Calculated properties

r²SCAN-D4/SMD//B3LYP-D4 predicts that HF attack on Ga(OH)2(H2O)–OIn(OH)2(H2O) with rupture of the Ga–O bond in aqueous solution (molecular model of indium, gallium, zinc or tin oxides such as IGZO or ITO) (3 added explicit waters, c(etchant) = 1 mol/L, via initial addition of the new group to the metal) (remark: this method missed its lab check; the change with temperature is unreliable; the metal has fewer neighbors than in many solids, so may react far more easily than its film; the metal may hold too few waters; ωB97M-V's barriers on metals are below measured ones; forms with a further bridge, which can be much lower, were left out) has a log10 of the per-bond transition state theory rate in s⁻¹ at 80 °C in 1 M etchant of 8.5.
r²SCAN-D4/SMD//B3LYP-D4 predicts that aqueous-phase silicon–nitrogen bond cleavage by HF in hydrogen-rich nitride or polysilazane modeled as the SiH3–NHSiH3 cluster (plus 3 explicit H2O, etchant conc. 1 M, proceeding associatively) (remark: this method missed its lab check; the change with temperature is unreliable; ωB97M-V's Si-N barriers are far below those from measured etch rates) has a log10 of the per-bond transition state theory rate in s⁻¹ at 80 °C in 1 M etchant of 3.1.
LC-ωPBE-D3(BJ)/SMD//B3LYP-D4 gives the aqueous cleavage of the Si-Ge bond of Si(GeH3)2F-GeH3 (a cluster model of SiGe) by OH⁻ (3 further explicit waters, etchant at 1 mol/L, associative path) (remark: this method missed its lab check; the change with temperature is unreliable; ωB97M-V's barriers for Ge and SiGe are far above those from measured etch rates) a log10 of the per-bond transition state theory rate in s⁻¹ at 80 °C in 1 M etchant of 5.7.
PBE0-D3(BJ)/SMD//B3LYP-D4 gives In–N bond cleavage in [In(OH)3–NH2]⁻ (a cluster model of InN in alkaline solution) by aqueous OH⁻ (3 more waters included explicitly, 1 mol dm⁻³ etchant, proceeds by hydrolysis) (remark: this method missed its lab check; the change with temperature is unreliable; continuum solvation is poor at so high a charge; the metal has fewer neighbors than in many solids, so may react far more easily than its film; the metal may hold too few waters; ωB97M-V's barriers on metals are below measured ones) a log10 of the per-bond transition state theory rate in s⁻¹ at 80 °C in 1 M etchant of 9.9.
ωB97M-V/C-PCM//B3LYP-D4 predicts that the aqueous cleavage of the Hf-N bond of Hf(NH2)3-NHHf(NH2)3 (a cluster model of a nitrogen-rich nitride of Hf) by HF (3 added explicit waters, c(etchant) = 1 mol/L, via initial addition of the new group to the metal) (remark: this method missed its lab check; the change with temperature is unreliable; the metal has fewer neighbors than in many solids, so may react far more easily than its film; the metal may hold too few waters; ωB97M-V's barriers on metals are below measured ones; forms with a further bridge, which can be much lower, were left out) has a log10 of the per-bond transition state theory rate in s⁻¹ at 80 °C in 1 M etchant of 4.4.
PBE0-D3(BJ)/SMD//B3LYP-D4 gives the aqueous cleavage of the Si-O bond of Si(CH3)3-OCH2CH3 by water (3 further explicit waters, in pure water, direct path with no adduct) (remark: this method missed its lab check; the change with temperature is unreliable) a decadic logarithm of the Eyring–Polanyi rate per bond in s⁻¹ at 80 °C in neat water of -9.8 and a decadic logarithm of the Eyring–Polanyi rate per bond in s⁻¹ at 160 °C in neat water of -7.2.
LC-ωPBE-D3(BJ)/SMD//B3LYP-D4 predicts that the aqueous cleavage of the Ti-N bond of Ti(NH2)3-NHTi(NH2)3 (a cluster model of a nitrogen-rich nitride of Ti) by H3PO4 (3 added explicit waters, c(etchant) = 1 mol/L, via initial addition of the new group to the metal) (remark: this method missed its lab check; the change with temperature is unreliable; rough, as its top isn't a saddle; the metal has fewer neighbors than in many solids, so may react far more easily than its film; the metal may hold too few waters; ωB97M-V's barriers on metals are below measured ones; forms with a further bridge, which can be much lower, were left out) has a log10 of the per-bond transition state theory rate in s⁻¹ at 80 °C in 1 M etchant of 4.8 and a log10 of the per-bond transition state theory rate in s⁻¹ at 160 °C in 1 M etchant of 6.3.
PBE0-D3(BJ)/SMD//B3LYP-D4 gives the aqueous cleavage of the Si-Si bond of Si(AsH2)(SiH3)(OH)-SiH3 (a cluster model of silicon with arsenic) by HF (plus 3 explicit H2O, etchant conc. 1 M, proceeding associatively) (remark: this method missed its lab check; the change with temperature is unreliable) a log10 of the per-bond transition state theory rate in s⁻¹ at 80 °C in 1 M etchant of -3.1.
ωB97M-V/C-PCM//B3LYP-D4 predicts that ethylenediamine-promoted Si–O bond hydrolysis of the SiO2 cluster model Si(OH)3-OSi(OH)3 in water (plus 3 explicit H2O, etchant conc. 1 M, proceeding associatively) (remark: this method missed its lab check; the change with temperature is unreliable) has a log10 of the per-bond transition state theory rate in s⁻¹ at 80 °C in 1 M etchant of 4.5.
r²SCAN-D4/SMD//B3LYP-D4 gives Si–N bond cleavage by F⁻ in the silicon nitride cluster model Si(OH)3-N(SiH3)2 in aqueous solution (plus 3 explicit H2O, etchant conc. 1 M, proceeding associatively) (remark: this method missed its lab check; the change with temperature is unreliable; ωB97M-V's Si-N barriers are far below those from measured etch rates) a log10 of the per-bond transition state theory rate in s⁻¹ at 80 °C in 1 M etchant of 0.9.
LC-ωPBE-D3(BJ)/SMD//B3LYP-D4 predicts that HF-induced splitting of Si(OSiH3)F2-OSiH3 (SiO2 model cluster) at its Si–O bond under aqueous conditions (no further explicit waters, etchant at 1 mol/L, associative path) (remark: this method missed its lab check; the change with temperature is unreliable) has a log10 of the per-bond transition state theory rate in s⁻¹ at 80 °C in 1 M etchant of -4.4.
ωB97M-V/C-PCM//B3LYP-D4 gives In–O scission in In2O3 by NH2OH(aq) (attacking atom: O, cluster model: In(OH)2(H2O)-OIn(OH)2(H2O)) (3 added explicit waters, c(etchant) = 1 mol/L, via initial addition of the new group to the metal) (remark: this method missed its lab check; the change with temperature is unreliable; the metal has fewer neighbors than in many solids, so may react far more easily than its film; the metal may hold too few waters; ωB97M-V's barriers on metals are below measured ones; forms with a further bridge, which can be much lower, were left out) a log10 of the per-bond transition state theory rate in s⁻¹ at 80 °C in 1 M etchant of 2.4.
DLPNO-CCSD(T)/CBS//B3LYP-D4 plus ωB97M-V/SMD solvation gives Si–Si bond rupture on H₂O attack in aqueous medium (silicon represented by the cluster SiHF2–SiH3) (extra explicit H2O: 3, medium: pure water, mechanism: associative) (remark: this method missed its lab check; the change with temperature is unreliable) a decadic logarithm of the Eyring–Polanyi rate per bond in s⁻¹ at 80 °C in neat water of -3.3 and a decadic logarithm of the Eyring–Polanyi rate per bond in s⁻¹ at 160 °C in neat water of -1.8.
r²SCAN-D4/SMD//B3LYP-D4 gives HF2⁻-induced rupture of the Si–O linkage of Si(OH)2F-OH in aqueous medium (plus 3 explicit H2O, etchant conc. 1 M, proceeding associatively) (remark: this method missed its lab check; the change with temperature is unreliable) a log10 of the per-bond transition state theory rate in s⁻¹ at 80 °C in 1 M etchant of 8.3.
DLPNO-CCSD(T)/CBS//B3LYP-D4 plus ωB97M-V/SMD solvation gives the aqueous oxidation of the Si-Si bond of Si(SiH3)(CH3)(OH)-SiH3 (a cluster model of silicon with carbon) by HO2⁻ (microsolvated by 3 additional H2O, c(etchant) = 1 mol/L, oxidation in multiple steps) (remark: this method missed its lab check; the change with temperature is unreliable) a log10 of the per-bond transition state theory rate in s⁻¹ at 80 °C in 1 M etchant of 6.4.
PBE0-D3(BJ)/SMD//B3LYP-D4 gives the aqueous cleavage of the B-F bond of [B(OH)F2-F]⁻ by acid hydrolysis with H3O⁺ (3 further explicit waters, etchant at 1 mol/L, dissociative path) (remark: this method missed its lab check; the change with temperature is unreliable; rough, as its top isn't a saddle) a log10 of the per-bond transition state theory rate in s⁻¹ at 80 °C in 1 M etchant of 1.0 and a log10 of the per-bond transition state theory rate in s⁻¹ at 160 °C in 1 M etchant of 1.6.
ωB97M-V/C-PCM//B3LYP-D4 gives the Si–Si bond-breaking reaction of F⁻ with SiH2(OH)-Si(SiH3)(GeH3)2, a cluster model for SiGe, in water (plus 3 explicit H2O, etchant conc. 1 M, proceeding associatively) (remark: this method missed its lab check; the change with temperature is unreliable) a log10 of the per-bond transition state theory rate in s⁻¹ at 80 °C in 1 M etchant of 5.4.
ωB97M-V/C-PCM//B3LYP-D4 predicts that Ge-Si bond oxidation in an aqueous medium with HO2⁻ as the oxidant (SiGe represented by a Ge(SiH3)2F-SiH3 cluster) (microsolvated by 3 additional H2O, c(etchant) = 1 mol/L, oxidation in multiple steps) (remark: this method missed its lab check; the change with temperature is unreliable; ωB97M-V's barriers for Ge and SiGe are far above those from measured etch rates) has a log10 of the per-bond transition state theory rate in s⁻¹ at 80 °C in 1 M etchant of 8.1.
ωB97M-V/C-PCM//B3LYP-D4 predicts that the breaking of the Ge-Si bond in a cluster model of SiGe, Ge(SiH3)(OH)2-SiH3, on reaction with HF2⁻ in the aqueous phase (direct mechanism with no adduct intermediate, 4 additional explicit waters, etchant concentration 1 mol/L) (remark: this method missed its lab check; the change with temperature is unreliable; ωB97M-V's barriers for Ge and SiGe are far above those from measured etch rates) has a log10 of the per-bond transition state theory rate in s⁻¹ at 80 °C in 1 M etchant of -8.5.
r²SCAN-D4/SMD//B3LYP-D4 predicts that Si-N bond breaking by H2O (H2SO4-assisted, aqueous, Si3N4 cluster model Si(NHSiH3)2(OH)-NHSiH3) (with 3 extra water molecules treated explicitly, 1 mol L⁻¹ preassembled etchant, via an associative pathway) (remark: this method missed its lab check; the change with temperature is unreliable; ωB97M-V's Si-N barriers are far below those from measured etch rates) has a base-10 logarithm of the per-bond Eyring rate in s⁻¹ at 80 °C and a pre-associated etchant concentration of 1 mol L⁻¹ of 5.9 and a base-10 logarithm of the per-bond Eyring rate in s⁻¹ at 160 °C and a pre-associated etchant concentration of 1 mol L⁻¹ of 5.6.
PBE0-D3(BJ)/SMD//B3LYP-D4 predicts that the aqueous cleavage of the Al-O bond of Al(OH)2(H2O)-OSi(OH)3 (a cluster model of a silicate of Al) by NH3 (3 further explicit waters, etchant at 1 mol/L, a path on which the metal first binds the new group) (remark: this method missed its lab check; the change with temperature is unreliable; the metal has fewer neighbors than in many solids, so may react far more easily than its film; the metal may hold too few waters; ωB97M-V's barriers on metals are below measured ones; forms with a further bridge, which can be much lower, were left out) has a log10 of the per-bond transition state theory rate in s⁻¹ at 80 °C in 1 M etchant of 4.2.
LC-ωPBE-D3(BJ)/SMD//B3LYP-D4 predicts that the cleavage of the Si–N bond of the silicon nitride cluster model Si(OH)3-NHSi(OH)3 by H3PO4 in aqueous solution (plus 3 explicit H2O, etchant conc. 1 M, proceeding associatively) (remark: this method missed its lab check; the change with temperature is unreliable; ωB97M-V's Si-N barriers are far below those from measured etch rates) has a log10 of the per-bond transition state theory rate in s⁻¹ at 80 °C in 1 M etchant of 5.5 and a log10 of the per-bond transition state theory rate in s⁻¹ at 160 °C in 1 M etchant of 4.7.
r²SCAN-D4/SMD//B3LYP-D4 predicts that HF-induced splitting of GeH3-SiH3 (SiGe model cluster) at its Ge–Si bond under aqueous conditions (direct mechanism with no adduct intermediate, 3 additional explicit waters, etchant concentration 1 mol/L) (remark: this method missed its lab check; the change with temperature is unreliable; ωB97M-V's barriers for Ge and SiGe are far above those from measured etch rates) has a log10 of the per-bond transition state theory rate in s⁻¹ at 80 °C in 1 M etchant of -12.9.
ωB97M-V/C-PCM//B3LYP-D4 gives the reaction in which HF2⁻ cleaves the Hf–N bond of Hf(OH)3-NHHf(OH)3, a model fragment of an oxidised hafnium nitride surface, in an aqueous medium (3 added explicit waters, c(etchant) = 1 mol/L, via initial addition of the new group to the metal) (remark: this method missed its lab check; the change with temperature is unreliable; the metal has fewer neighbors than in many solids, so may react far more easily than its film; the metal may hold too few waters; ωB97M-V's barriers on metals are below measured ones; forms with a further bridge, which can be much lower, were left out) a log10 of the per-bond transition state theory rate in s⁻¹ at 80 °C in 1 M etchant of -1.8.